| crystal | symmetry | system | theory | remark | isotropic hyperfine coupling constant of ¹⁷⁷Hf [MHz] | ¹⁷⁷Hf dipolar HFC A$_{dip}$ (A∥ = A$_{iso}$ + 2A_dip) [MHz] |
|---|---|---|---|---|---|---|
| o-HfO$_{2}$ | No. 29 | Si$_{Hf}$-Si$_{Hf}$ associate, charge +1, spin 1/2, about C1 symmetry, nucleus: Hf with 7 O at 2.04 to 2.32 Å, 2.32 Å from the atom with the most spin | r2SCAN on HSE06 geometries | a lower, rearranged state exists; the electron may be partly the host's own; the isotropic part lacks core polarization | -10.5 | -0.49 |